Relaxed structures from a DFT study of the reaction MoOCl4* → MoCl4* + O* on Si-terminated tetragonal MoSi2(112) precovered with 6.5 Cl per nm²

They can include metastable forms and reference structures, such as a clean host or a free molecule. Learned potentials proposed many of the starting structures, and made any amorphous part.

A slab (Cl8Mo24Si60), relaxed in rev-vdW-DF2 with the first 48 atoms held:
92
Lattice="12.8556 0 0 -3.222 9.6417 0 0 0 25" pbc="T T F"
Si 3.178 3.18 6
Si 9.606 3.18 6
Si -0.039 6.394 6
Si 6.389 6.394 6
Si 3.172 9.608 6
Si 9.6 9.608 6
Si 5.609 2.397 6.673
Si 12.036 2.397 6.673
Si 2.392 5.611 6.673
Si 8.82 5.611 6.673
Si -0.825 8.825 6.673
Si 5.603 8.825 6.673
Mo 1.581 1.583 7.321
Mo 8.009 1.583 7.321
Mo 4.793 4.797 7.321
Mo 11.22 4.797 7.321
Mo 1.576 8.011 7.321
Mo 8.004 8.011 7.321
Si 3.982 0.769 7.968
Si 10.41 0.769 7.968
Si 0.765 3.983 7.968
Si 7.193 3.983 7.968
Si 3.977 7.197 7.968
Si 10.404 7.197 7.968
Si 3.196 3.199 8.641
Si 9.624 3.199 8.641
Si -0.02 6.413 8.641
Si 6.407 6.413 8.641
Si 3.191 9.627 8.641
Si 9.619 9.627 8.641
Mo 5.597 2.385 9.289
Mo 12.024 2.385 9.289
Mo 2.38 5.599 9.289
Mo 8.808 5.599 9.289
Mo -0.836 8.813 9.289
Mo 5.591 8.813 9.289
Si 1.57 1.571 9.937
Si 7.997 1.571 9.937
Si 4.781 4.785 9.937
Si 11.209 4.785 9.937
Si 1.564 7.999 9.937
Si 7.992 7.999 9.937
Si 4 0.787 10.609
Si 10.428 0.787 10.609
Si 0.784 4.001 10.609
Si 7.212 4.001 10.609
Si 3.995 7.215 10.609
Si 10.423 7.215 10.609
Mo 3.193 3.183 11.24
Mo 9.601 3.195 11.248
Mo -0.036 6.392 11.243
Mo 6.411 6.391 11.277
Mo 3.184 9.627 11.259
Mo 9.612 9.612 11.276
Si 5.599 2.416 11.812
Si -0.834 8.818 11.814
Si 2.381 5.613 11.867
Si 8.768 5.653 11.876
Si 5.623 8.81 11.874
Si 12.008 2.384 12.043
Si 8.043 1.601 12.565
Si -1.454 4.76 12.576
Si 1.598 1.625 12.662
Si 4.793 4.774 12.692
Si 1.58 7.933 12.765
Si 8.036 8.011 12.771
Mo 4.019 0.792 13.149
Mo 3.997 7.211 13.101
Mo 10.381 0.792 13.207
Mo 7.226 3.948 13.228
Mo 0.891 4.05 13.195
Mo -2.383 7.229 13.2
Si 3.25 3.121 13.799
Si 6.3 6.603 13.844
Si 3.224 9.485 13.835
Si -3.074 9.566 13.795
Si 9.551 4.866 13.996
Si 5.83 2.135 14.233
Si 0.043 6.269 14.157
Si -0.451 8.606 14.205
Si 9.21 2.627 14.514
Si 2.82 5.439 14.476
Si 5.635 8.868 14.549
Si 11.77 1.351 15.149
Cl 0.032 3.194 15.464
Cl 6.638 5.191 15.461
Cl 9.645 6.445 15.54
Cl -0.052 6.456 16.328
Cl 3.093 5.244 16.545
Cl 8.727 2.537 16.565
Cl 5.483 8.593 16.618
Cl 11.771 0.679 17.097
